Computed values

r²SCAN predicts that Cu2ZnGa2S5 in C222 has a calculated density of 4.35 g cm⁻³ and a decomposition energy ΔEd (compound minus competing phases) of 4 meV atom⁻¹.
LAK predicts that hexagonal Li1 P1 Sr1 in P-6m2 has a calculated density of 3.06 g cm⁻³ and a decomposition energy ΔEd (compound minus competing phases) of 92 meV atom⁻¹.
r²SCAN+U predicts that tetragonal Co1 Hg4 I10 in I-4 has a calculated density of 3.78 g cm⁻³ and a decomposition energy ΔEd (compound minus competing phases) of 19 meV atom⁻¹.
r²SCAN predicts that half-Heusler ZrPdSn has a calculated density of 8.18 g cm⁻³, a decomposition energy ΔEd (compound minus competing phases) of -164 meV atom⁻¹ and a cohesive energy of the solid of 5.21 eV atom⁻¹. In experiments on ZrPdSn (F-43m), the density is 8.32 g/cm³ (AgAsMg type, powder, X-ray density).
r²SCAN predicts that triclinic H5 Li1 O6 Te1 in P1 has a calculated density of 3.64 g cm⁻³, a decomposition energy ΔEd (compound minus competing phases) of 15 meV atom⁻¹ and a cohesive energy of the solid of 3.70 eV atom⁻¹.
r²SCAN+U predicts that tetragonal Ag2 F6 Mn1 in P42/mnm has a calculated density of 4.86 g cm⁻³ and a decomposition energy ΔEd (compound minus competing phases) of -12 meV atom⁻¹.
GGA-PBE predicts that trigonal Na1 S8 Zr4 in P-3m1 (NM calculation) has a calculated density of 3.20 g cm⁻³, a cohesive energy of the solid of 5.46 eV atom⁻¹ and a density of states at the Fermi energy of 0.38 per eV per atom.
GGA-PBE predicts that orthorhombic Ga2 Ni1 Tb1 in Cmmm has a calculated density of 8.09 g cm⁻³, a decomposition energy ΔEd (compound minus competing phases) of -30 meV atom⁻¹ and a density of states at the Fermi energy of 0.52 per eV per atom.
r²SCAN predicts that monoclinic H2 Na3 O6 Os1 in P21/m has a calculated density of 4.32 g cm⁻³, a decomposition energy ΔEd (compound minus competing phases) of -33 meV atom⁻¹ and a cohesive energy of the solid of 4.22 eV atom⁻¹.
r²SCAN predicts that tetragonal Al1 As4 Ba2 Cu1 Mn2 in P-4m2 has a calculated density of 5.66 g cm⁻³, a decomposition energy ΔEd (compound minus competing phases) of 7 meV atom⁻¹ and a cohesive energy of the solid of 3.85 eV atom⁻¹.
GGA-PBE predicts that tetragonal Eu2 I1 O2 in I4/mmm has a calculated density of 6.59 g cm⁻³, a cohesive energy of the solid of 4.94 eV atom⁻¹ and a density of states at the Fermi energy of 2.10 per eV per atom.
r²SCAN+U gives MnPdCl6 in R-3 a calculated density of 3.51 g cm⁻³ and a decomposition energy ΔEd (compound minus competing phases) of 40 meV atom⁻¹.
r²SCAN+U+rVV10 predicts that O'3-sodium nickel dioxide has a calculated density of 4.86 g cm⁻³ and a decomposition energy ΔEd (compound minus competing phases) of -27 meV atom⁻¹. Experiment gives NaNiO2 (C2/m) a density of 4.72 g/cm³ (monoclinic low-temperature form).
r²SCAN gives Pb2BrClF2 in P4mm a calculated density of 7.29 g cm⁻³, a decomposition energy ΔEd (compound minus competing phases) of 3 meV atom⁻¹ and a cohesive energy of the solid of 3.62 eV atom⁻¹.
r²SCAN+rVV10 predicts that orthorhombic K1 Na1 Pt1 Te2 in Pmmn has a calculated density of 5.81 g cm⁻³, a decomposition energy ΔEd (compound minus competing phases) of 28 meV atom⁻¹ and a cohesive energy of the solid of 3.48 eV atom⁻¹.
r²SCAN+rVV10 predicts that TlCrSe2 in R3m has a calculated density of 7.44 g cm⁻³, a decomposition energy ΔEd (compound minus competing phases) of -11 meV atom⁻¹, a cohesive energy of the solid of 3.60 eV atom⁻¹ and a density of states at the Fermi energy of 0.08 per eV per atom.
r²SCAN+U predicts that orthorhombic calcium manganese oxide (CaMnO3) in Imma has a calculated density of 4.61 g cm⁻³ and a decomposition energy ΔEd (compound minus competing phases) of 22 meV atom⁻¹.
r²SCAN gives trigonal Cr3 La5 O18 Tc3 in P3 a calculated density of 6.66 g cm⁻³, a decomposition energy ΔEd (compound minus competing phases) of 15 meV atom⁻¹ and a cohesive energy of the solid of 6.27 eV atom⁻¹.
r²SCAN gives tetragonal Au1 Cd2 H2 Rh1 in P4/mmm a calculated density of 11.17 g cm⁻³, a cohesive energy of the solid of 2.73 eV atom⁻¹ and a density of states at the Fermi energy of 0.21 per eV per atom.
r²SCAN predicts that Na3AlP2 in Ibam has a calculated density of 1.96 g cm⁻³, a decomposition energy ΔEd (compound minus competing phases) of -67 meV atom⁻¹ and a cohesive energy of the solid of 2.92 eV atom⁻¹. Measurements on Na3AlP2 (Ibam) find a density of 1.94 g/cm³ (orthorhombic, X-ray density).
r²SCAN+rVV10 gives Zr3N2Se2Br2 in C2/m a calculated density of 4.77 g cm⁻³, a decomposition energy ΔEd (compound minus competing phases) of 269 meV atom⁻¹ and a cohesive energy of the solid of 5.54 eV atom⁻¹.
r²SCAN predicts that monoclinic potassium trichloride (KCl3) in P2/m has a calculated density of 1.85 g cm⁻³ and a cohesive energy of the solid of 2.36 eV atom⁻¹.
r²SCAN gives tetragonal I1 La2 Ni2 in I4/mmm a calculated density of 6.87 g cm⁻³, a decomposition energy ΔEd (compound minus competing phases) of 258 meV atom⁻¹, a cohesive energy of the solid of 4.20 eV atom⁻¹ and a density of states at the Fermi energy of 0.57 per eV per atom.
r²SCAN predicts that orthorhombic As2 Co1 Fe1 in Pmc21 has a calculated density of 8.03 g cm⁻³, a decomposition energy ΔEd (compound minus competing phases) of 99 meV atom⁻¹, a cohesive energy of the solid of 3.92 eV atom⁻¹ and a density of states at the Fermi energy of 0.32 per eV per atom.
GGA-PBE predicts that monoclinic Cs1 P1 S4 Sr1 in P21/m has a calculated density of 2.98 g cm⁻³ and a cohesive energy of the solid of 3.79 eV atom⁻¹.
r²SCAN+U gives monoclinic Cu1 Fe7 O12 in C2 a calculated density of 4.96 g cm⁻³ and a decomposition energy ΔEd (compound minus competing phases) of 53 meV atom⁻¹.
r²SCAN+D4 predicts that triclinic As1 F9 S2 in P1 has a calculated density of 2.96 g cm⁻³.
r²SCAN gives hexagonal Al1 Fe1 U1 in P-62m a calculated density of 10.29 g cm⁻³, a decomposition energy ΔEd (compound minus competing phases) of 126 meV atom⁻¹, a cohesive energy of the solid of 4.67 eV atom⁻¹ and a density of states at the Fermi energy of 1.34 per eV per atom.
r²SCAN+rVV10 gives tetragonal Be2 Mg1 Mn1 Te4 in I-42m a calculated density of 4.66 g cm⁻³ and a cohesive energy of the solid of 3.45 eV atom⁻¹.
GGA-PBEsol gives Rb2Fe3U2O10 in P1 a calculated density of 6.64 g cm⁻³ and a density of states at the Fermi energy of 0.84 per eV per atom.
r²SCAN gives orthorhombic F7 Rh1 in Imm2 a calculated density of 3.35 g cm⁻³, a decomposition energy ΔEd (compound minus competing phases) of 192 meV atom⁻¹ and a cohesive energy of the solid of 2.51 eV atom⁻¹.
r²SCAN gives orthorhombic Ba1 Ge1 Ni1 in Pnma a calculated density of 5.90 g cm⁻³, a decomposition energy ΔEd (compound minus competing phases) of -45 meV atom⁻¹, a cohesive energy of the solid of 4.07 eV atom⁻¹ and a density of states at the Fermi energy of 0.65 per eV per atom.